{"compound": "tetragonal La5In3(101) surface", "space_group": "I4/mcm", "system": "t_film = 13.8 Å", "method": "BLYP", "remark": "doubtful: it includes the strain energy of another functional's geometry", "surface energy [J/m2]": 0.63}
{"compound": "tetragonal ScTa2Ga4", "space_group": "I4/mmm", "method": "DFT-r2SCAN", "volume [Å³/atom]": 17.1}
{"compound": "orthorhombic Nb2PtRh5", "space_group": "Fmm2", "system": "two dopants in close proximity", "method": "DFT-HSE06", "remark": "doubtful: the average over energy may be far from the value at the Fermi level itself, and can even change the other way", "density of states within about 0.4 eV of the Fermi level [states/eV per atom]": 0.445}
{"compound": "orthorhombic PdPt3Cu2Al2", "space_group": "Fmm2", "method": "DFT-HSE06", "energy of formation [eV/atom]": -0.83}
{"compound": "tetragonal CdO", "space_group": "I4/m", "system": "neutral Cd vacancy, 24 atoms/cell", "method": "DFT-r2SCAN", "net spin moment of the cell [μB]": 2}
{"compound": "4H-ZnS", "system": "Sc on the Zn site (site 2 of 2), 1 out of 16", "method": "OFR2", "remark": "doubtful: the moment doesn't fit the electron count, so bands are partly filled on this k-mesh", "net spin moment of the cell [μB]": 0.891, "largest spin moment on one atom [μB]": 0.519}
{"compound": "Y4GeBi2Te", "space_group": "P2/m", "system": "neutral Bi-on-Te antisite, 32-atom cell", "method": "DFT-r2SCAN", "mean outward shift of the defect site's first shell of neighbours [Å]": -0.021, "largest shift of a host atom [Å]": 0.027}
{"compound": "monoclinic ordered Cd0.6Hg0.4Te", "space_group": "Cm", "system": "P on the Te site (site 2 of 5), 1 out of 15", "method": "PET-OMat-S (machine-learned potential)", "substitution energy [eV]": 1.10}
{"compound": "rhombohedral Co2CuAl2", "space_group": "R-3m", "system": "neutral Cu vacancy, 35-atom supercell, elemental reference states", "method": "DFT-r2SCAN", "defect formation energy [eV]": 1.60}
{"compound": "trigonal SrCaAg2As2(11-20) surface", "space_group": "P-3m1", "system": "t_film = 6.7 Å", "method": "HISS", "calculated smallest direct gap [eV]": 0.675}
{"compound": "Cu5In", "space_group": "P-62m", "system": "Sn substituting for In, 1 in 6", "method": "DFT-HSE06", "density of states within about 0.4 eV of the Fermi level [states/eV per atom]": 0.246}
{"compound": "tetragonal LaPd2GeSb(110) surface", "space_group": "P4/nmm", "system": "t_film = 6.7 Å", "method": "HSE12", "density of states within about 0.2 eV of the Fermi level [states/eV per atom]": 0.545}
{"compound": "orthorhombic Mo3ReS6Te2", "space_group": "Pmm2", "system": "neutral Te interstitial, 24 atoms/cell", "method": "r2SCAN+D3(BJ)", "density of states within about 0.4 eV of the Fermi level [states/eV per atom]": 0.191}
{"compound": "Mg2Al2S2Se3", "system": "sheet", "method": "DFT-r2SCAN", "lattice constant a [Å]": 3.826, "height between the outermost atoms [Å]": 12.33}
{"compound": "rhombohedral CsScS2", "space_group": "R3m", "method": "DFT-PBEsol", "bulk modulus [GPa]": 50}
{"compound": "PuPd2", "space_group": "Fd-3m", "method": "DFT-HSE06", "density of states within about 0.4 eV of the Fermi level [states/eV per atom]": 0.886, "spin polarisation near the Fermi level [%]": 65.03, "largest spin moment on one atom [μB]": 5.400}
{"compound": "orthorhombic Ca2NiCuSn4(010) surface", "space_group": "Amm2", "system": "t_film = 10.9 Å", "method": "DFT-HSE06", "density of states within about 0.2 eV of the Fermi level [states/eV per atom]": 0.338}
{"compound": "tetragonal RuCoCu2(110) surface", "space_group": "P4/mmm", "system": "t_film = 8.8 Å", "method": "DFT-r2SCAN", "remark": "doubtful", "surface energy [J/m2]": 2.04}
{"compound": "NbTa5W3", "space_group": "Imm2", "method": "vdW-DF-cx", "density of states within about 0.4 eV of the Fermi level [states/eV per atom]": 0.961}
{"compound": "rhombohedral Ni6AgS8", "space_group": "R-3", "system": "neutral S vacancy (next to 1 Ag and 3 Ni), 30-atom supercell, elemental reference states", "method": "r2SCAN+rVV10", "remark": "doubtful: it includes the strain energy of another functional's geometry", "defect formation energy [eV]": 1.42}
{"compound": "monoclinic Hf3SnO8", "space_group": "P2", "system": "P on the O site (site 1 of 4), 1 out of 16", "method": "SCAN+rVV10", "remark": "doubtful: it includes the strain energy of another functional's geometry", "substitution energy [eV]": 9.13}
{"compound": "hexagonal PtNi6Sn", "space_group": "P-6m2", "system": "neutral Ni vacancy (site 2 of 2), 24-atom supercell, elemental reference states", "method": "r2SCAN+rVV10", "remark": "doubtful: it includes the strain energy of another functional's geometry", "defect formation energy [eV]": 0.95}
{"compound": "Sc4Zr3TiCo8", "space_group": "Pm-3m", "method": "DFT-PBEsol", "remark": "doubtful", "net moment [μB/atom]": 0.08}
{"compound": "monoclinic Sn5GeSe6(010) surface", "space_group": "C2/m", "system": "t_film = 18.7 Å", "method": "DFT-HSE06", "ionization energy [eV]": 4.35}
{"compound": "orthorhombic ordered In0.8Ga0.2N", "space_group": "Imm2", "system": "neutral H interstitial, 30-atom supercell, elemental reference states", "method": "GAM", "remark": "doubtful: it includes the strain energy of another functional's geometry", "defect formation energy [eV]": 0.83}
{"compound": "tetragonal Ca3PBrCl2", "space_group": "P4/mmm", "method": "DFT-HSE06", "energy of formation [eV/atom]": -2.08}
{"compound": "A15 V3Ge", "space_group": "Pm-3n", "system": "As on the Ge site, 1 out of 8", "method": "DFT-HSE06", "substitution energy [eV]": -0.83}
{"compound": "monoclinic LaTiP2O8", "space_group": "C2", "system": "N on the O site (site 4 of 4), 1 out of 32", "method": "DFT-PBEsol", "calculated widest gap near the Fermi level [eV]": 2.367, "calculated gap between filled and empty levels [eV]": 0.000}
{"compound": "Ni5Ru3Si12", "space_group": "C222", "method": "WC", "remark": "doubtful: it includes the strain energy of another functional's geometry", "energy of formation [eV/atom]": -0.31}
{"compound": "tetragonal YMnPt6", "space_group": "P4/mmm", "system": "Ag on the Pt site (next to 4 Mn and 8 Pt), 1 out of 24", "method": "DFT-PBEsol", "density of states within about 0.4 eV of the Fermi level [states/eV per atom]": 0.732, "spin polarisation near the Fermi level [%]": 17.18, "net spin moment of the cell [μB]": 16.51, "largest spin moment on one atom [μB]": 3.841}
{"compound": "orthorhombic Sc2Fe4SiGeC2", "space_group": "Amm2", "method": "DFT-r2SCAN", "volume [Å³/atom]": 12.3}
{"compound": "tetragonal YMn2Si2", "space_group": "I4/mmm", "system": "Fe on the Mn site, 1 out of 10", "method": "DFT-HSE06", "density of states within about 0.4 eV of the Fermi level [states/eV per atom]": 0.264, "spin polarisation near the Fermi level [%]": -27.91, "net spin moment of the cell [μB]": 37.62, "largest spin moment on one atom [μB]": 4.075}